Crystal	Space group	Case	Theory	Remark	Result
zinc-blende SiC	-	Mo<sub>Si</sub>, in the q = +2 charge state	PBEsol	from a small supercell, whose images affect the defect strongly	on-site IFC of Mo (isotropic) 32.8 eV/Å²
zinc-blende AlAs	F-43m	Mo on Al's site, charge +1, 2 unpaired electrons	PBEsol	-	on-site IFC of Mo (isotropic) 14.6 eV/Å²
GaN	-	Mo<sub>Ga</sub>, in the q = +3 charge state	HSE06	from a small supercell, whose images affect the defect strongly	on-site IFC of Mo (softest axis) 41.3 eV/Å²; on-site force constant of Mo along the intermediate principal axis 44.8 eV/Å²; on-site force constant of Mo along the stiffest direction 44.8 eV/Å²
AlN	-	Mo<sub>Al</sub>, in the q = +3 charge state	PBEsol	from a small supercell, whose images affect the defect strongly	on-site IFC of Mo (softest axis) 36.8 eV/Å²; on-site force constant of Mo along the intermediate principal axis 45.2 eV/Å²; on-site force constant of Mo along the stiffest direction 45.2 eV/Å²